Q: What does RPBE on r²SCAN geometries give for Os$_\text{N}$ in tantalum nitride Ta$_4$N$_3$ in I4/mmm, no. 139 (ordered-vacancy NaCl-type structure, most stable of the symmetry-inequivalent sites) (remark: not checked against measurements)?
A: The solution energy of Os relative to bulk Os and N$_2$ is 7.71 eV.

Task: estimate the r2SCAN result for an excess Sb atom in non-crystalline Pd$_{80}$Si$_{20}$ (seeded in the largest open-volume sites and relaxed, site-averaged) (remark: not checked against measurements; a learned potential made the glass).
Answer: solution energy with bulk antimony as the reference state -0.24 eV and saddle-point energy of the lowest-barrier hop relative to bulk Sb 0.64 eV